Computed values

Crystal  Space group  System  Theory  Remark  Result
YScAl2N4  R3m, rhombohedral  -2.4% equibiaxial strain in (10-10), other strain components zero  GGA-PBEsol  -  energy relative to the unstrained cell 21.72 meV/atom; mean in-plane stress, positive in tension -14.29 GPa
Hg4ZnSe2Te3  Imm2, orthorhombic  shear strain of +4.5% between the [001] and [010] directions  rev-vdW-DF2  -  energy relative to the unstrained cell 3.627 meV/atom; shear stress 0.798 GPa
AgAlS2  P3m1  +3.38% shear strain between [0001] and [11-20]  GGA-PBEsol  -  energy relative to the unstrained cell 1.531 meV/atom; shear stress 0.813 GPa
ordered WS0.75Se1.25  P3m1, trigonal  biaxially strained by +1.2% in the (0001) plane  r2SCAN+D3(BJ)  -  energy relative to the unstrained cell 4.565 meV/atom; mean in-plane stress, positive in tension 3.064 GPa
tetragonal PbTiO3  P4mm  +0.75% uniaxial strain along [110]  r²SCAN  -  energy relative to the unstrained cell 0.447 meV/atom; uniaxial stress, positive in tension 1.072 GPa
HgGa2S2Se2  C2, monoclinic  shear strain of +3% between the [100] and [010] directions  GGA-PBEsol  -  energy relative to the unstrained cell 1.967 meV/atom; shear stress 0.885 GPa
Sc3CoIn2  P4/mmm, tetragonal  biaxially strained by +2.4% in the (110) plane  PET-OMat-S (machine-learned potential)  -  energy relative to the unstrained cell 9.661 meV/atom; mean in-plane stress, positive in tension 2.998 GPa
ZrMnCoGe  F-43m, cubic  biaxially strained by +3% in the (001) plane  r2SCAN+rVV10  -  energy relative to the unstrained cell 27.53 meV/atom; mean in-plane stress, positive in tension 10.53 GPa
Mo2SSeTe2  R3m, rhombohedral  biaxially strained by +2.4% in the (0001) plane  r2SCAN+rVV10  doubtful: two programs disagree under rVV10  energy relative to the unstrained cell 14.87 meV/atom
α-rhombohedral B  -  biaxially strained by -2.4% in the (0001) plane  MACE-MPA-0+D3(BJ) (machine-learned potential)  -  energy relative to the unstrained cell 12.48 meV/atom; mean in-plane stress, positive in tension -12.47 GPa
Be3Hg2ZnS6  P3m1, trigonal  biaxially strained by -2.4% in the (0001) plane  PET-OMat-S (machine-learned potential)  -  energy relative to the unstrained cell 8.470 meV/atom; mean in-plane stress, positive in tension -2.958 GPa
Cd3Hg2SeTe4  R3m  -1.6% biaxial strain in the (10-10) plane  Stillinger-Weber (force field)  -  energy relative to the unstrained cell 3.983 meV/atom; mean in-plane stress, positive in tension -1.239 GPa